First-principles data

Calculations on CdSe3Te2Zn4 in Cm, no. 8 with HSE06 yield a volume of 26 Å³/atom.